Simulation summary

crystal  case  functional  remark  result
amorphous In-Ga-Zn oxide (In:Ga:Zn = 1:3:2)  O atom (neighbours Zn at 1.97 Å (which has 4 O), Zn at 2.00 Å (4 O), Zn at 2.07 Å (4 O), In at 2.09 Å (5 O)), defect-free, quenched sample 4, 1 eV broadening, energy scale calibrated to ZnO's measured peak  r²SCAN with a full core hole  such values missed their lab check; a learned potential made the glass  O K-edge absorption threshold (taken at a cross-section of 0.25 Mb) 531.70 eV; centroid energy of the O K-edge absorption spectrum between 528 and 548 eV 538.53 eV; O K-edge XAS peak position (1st of 3 peaks) 534.4 eV; position of the 2nd of 3 oxygen K-edge absorption peaks 537.7 eV; O K-edge absorption peak energy (3rd of 3 peaks) 546.4 eV
the reaction AlBrI3* → AlBrI2* + I* on Al-terminated Al3Ta(110)  -  harmonic transition-state theory on r²SCAN+rVV10//rev-vdW-DF2  the same calculation in rev-vdW-DF2 missed its lab check on barriers; a bond is so stretched that an adsorbate may be little more than its pieces; an earlier saddle may be higher  lg(k_fwd/s⁻¹) at 200 °C 11.4; lg(k_fwd/s⁻¹) at 300 °C 11.5; lg(k_fwd/s⁻¹) at 400 °C 11.6